Simulation summary

Experiment gives PdSbSe (phase not stated) a band gap of 0 eV (a metal, no gap). r2SCAN gives PdSbSe (No. 31) a calculated band gap of 0.00 eV.

GFN1-xTB (tight binding) gives InAl$_{3}$P$_{3}$As (No. 25) (4.5 GPa) an atomic volume of 21.3 Å^3/atom.

rVV10 predicts that NbSnS$_{2}$Se$_{2}$ (No. 187) (0.5 GPa) has an atomic volume of 22.5 Å^3/atom.

PBEsol+DMFT predicts that V$_{2}$Ta (No. 164) has a maximum long-time d-shell magnetic moment in the paramagnetic phase of 0.411 μB, a largest instantaneous d-shell moment m$_{inst}$ of 1.925 μB and a mass enhancement m*/m of 1.321.